crystal, symmetry, case, theory, remark, result
AuSc2O2, I4/mmm, -, DFT-HSE06, -, density of states within about 0.2 eV of the Fermi level 0.127 states/eV per atom
AlMoNbW, P4mm, cell parameters taken from TiNbMoAl, LAK, -, density of states within about 0.2 eV of the Fermi level 0.834 states/eV per atom; mean Fermi velocity 2.789 10⁵ m/s
InNiPdTi, F-43m, -, DFT-r2SCAN, -, density of states within about 0.2 eV of the Fermi level 0.818 states/eV per atom; mean Fermi velocity 3.228 10⁵ m/s
AgSr, Pm-3m, cell parameters taken from SrMg, DFT-r2SCAN, -, "density of states within about 0.2 eV of the Fermi level 0.903 states/eV per atom; mean Fermi velocity 5.650 10⁵ m/s; Drude plasma energy (mean over directions) 5.354 eV; resistivity times mean free path, ρλ (mean over directions) 12.34 10⁻¹⁶ Ω m²"
Cu5Au, P-62m, cell parameters taken from AuZn5, DFT-PBEsol, -, density of states within about 0.2 eV of the Fermi level 0.336 states/eV per atom
PbSi3, P3m1, cell parameters taken from SnSi3, rSCAN, -, density of states within about 0.2 eV of the Fermi level 0.147 states/eV per atom
AlGa2InP4, C2/m, -, DFT-HSE06, -, density of states within about 0.2 eV of the Fermi level 0.232 states/eV per atom
NiGe, P4/nmm, cell parameters taken from NiSi, LAK, -, density of states within about 0.2 eV of the Fermi level 0.264 states/eV per atom; mean Fermi velocity 6.664 10⁵ m/s
SnInAg, R-3m, -, BEEF-vdW, -, density of states within about 0.2 eV of the Fermi level 0.421 states/eV per atom
Sc2GaAl, Fm-3m, -, DFT (LDA), -, density of states within about 0.2 eV of the Fermi level 0.411 states/eV per atom
PdTe2, P-3m1, uniaxial strain ∥ [11-20]: -1%, DFT-PBEsol, -, "density of states within about 0.2 eV of the Fermi level 0.486 states/eV per atom; mean Fermi velocity 6.690 10⁵ m/s; energy relative to the unstrained cell 0.592 meV/atom; uniaxial stress, positive in tension -0.792 GPa"
Cs3AgTe, P63/m, "-1.5% uniaxial strain along [0001], other dimensions held", r2SCAN-L, doubtful, density of states within about 0.2 eV of the Fermi level 0.381 states/eV per atom
IrRuGeSi, Cmmm, -, DFT (LDA), -, density of states within about 0.2 eV of the Fermi level 0.477 states/eV per atom
Al3Ni2Ti, P4/mmm, -, WC, -, density of states within about 0.2 eV of the Fermi level 0.561 states/eV per atom
ordered Ba0.5Sr0.5Mg, P4/mmm, -, DFT (LDA), -, density of states within about 0.2 eV of the Fermi level 0.846 states/eV per atom; mean Fermi velocity 4.043 10⁵ m/s
HgRuZr2, P4/mmm, -, optB86b-vdW, -, density of states within about 0.2 eV of the Fermi level 0.726 states/eV per atom; mean Fermi velocity 3.249 10⁵ m/s